With DFT-r2SCAN, we obtain for interstitial O near the interface of SiO2 with the ±c faces of 4H-SiC (SiO2/4H-SiC(000-1) C-face interface 2, 0.6 Å into the amorphous SiO2, neighbours 2 Si at q = 0 and 2 Si at q = -2) (remark: one site in one model; includes a wider rearrangement of the stack; its rebonding leaves an atom further out short of a bond; the defect moves or rebonds away from this site; not converged with the cell's size; the same calculation in HSE06 missed its lab check) a U_eff = E(q+1) + E(q−1) − 2E(q) at q = -1 of -0.27 eV.